Calculations on SrZn2Ge2 (space group I4/mmm, no. 139) (-2% [100] uniaxial strain) with SevenNet-l3i5 (machine-learned potential) yield a volume per atom of 21 Å³/atom.